formula; space group; case; theory; ionization potential [eV]
CsBaZn[B(OH)4]F4; I-4; (100) surface; DFT-r2SCAN; 6.34